HSE06 hybrid DFT predicts that a neutral Ga vacancy (site 3 of 4) in Ga4In3AsSb6 in Cm (42-atom cell) (remark: doubtful) has a net spin moment of the cell of 0.500 μB and a largest spin moment on one atom of 0.036 μB. r2SCAN meta-GGA gives neutral antisite Si on the Nb sublattice (site 1 of 3) in Nb10Si6C in P-31m (34-atom cell) a density of states within about 0.4 eV of the Fermi level of 0.433 states/eV per atom. BEEF-vdW gives ZnCdS2(010) in Cm (9.8 Å film) an electron affinity of 4.31 eV. DFT (PBEsol) predicts that Ru2BaO6 in P-31m (remark: doubtful: the average over energy may be far from the value at the Fermi level itself, and can even change the other way) has a density of states within about 0.4 eV of the Fermi level of 0.580 states/eV per atom. evGW0@PBEsol gives Au2SiO3 in Cc a theoretical band gap of 2.42 eV. r2SCAN meta-GGA predicts that AuPd3Fe(001) in C2/c (6.7 Å film) has a net magnetic moment of 0.85 μB/atom. HSE06 hybrid DFT gives a neutral S vacancy (next to 6 Sr) in BaSr3S4 in P4/mmm (32-atom cell, from the pure elements) (remark: doubtful: it includes the strain energy of another functional's geometry) a formation energy of 5.00 eV. DFT-LDA predicts that a Pt substitutional on Au (next to 2 Au and 10 Cu) in Cu13Au3 in Amm2 (1 in 6) has a density of states within about 0.4 eV of the Fermi level of 0.279 states/eV per atom. r2SCAN meta-GGA predicts that SrCsSbBr6(11-20) in P312 (3.8 Å film) (remark: doubtful: the cells may differ in a second way, such as a distortion that only some of them made, so their differences needn't come from the stated change) has an electron affinity of 4.00 eV. BEEF-vdW predicts that Zn3LiCo8Ge4 in I4/mmm (remark: doubtful: it includes the strain energy of another functional's geometry) has a formation energy of -0.07 eV/atom. r2SCAN meta-GGA gives SnPb2MgSe4(010) in C2/m (8.3 Å film) a theoretical band gap of 1.52 eV. PBEsol+SOC predicts that the (100) surface of NpRu2Si2 in I4/mmm (4.1 Å film) (remark: doubtful: differences from other cells or methods may come from unequal k-meshes, smearings or other settings) has a net magnetic moment of 0.62 μB/atom. r2SCAN+rVV10 predicts that Ir2Y5LaO14 in C2/m has a density of states within about 0.4 eV of the Fermi level of 0.220 states/eV per atom, a spin polarisation near the Fermi level of -80.79 % and a largest spin moment on one atom of 1.040 μB. HSE06 hybrid DFT gives a Hf substitutional on Ca (next to 6 Ba and 6 Ca) in Ca7Ba2 in P-31m (14.3% Hf) a density of states within about 0.4 eV of the Fermi level of 1.124 states/eV per atom. vdW-DF2 predicts that Pd5Se(010) in C2/m (10.8 Å film) has a density of states within about 0.2 eV of the Fermi level of 0.891 states/eV per atom. HSE06+D3(BJ) gives Sb substituting for S in 1T-PtS2 in P-3m1 (1 in 18) a theoretical gap between filled and empty levels of 0.000 eV.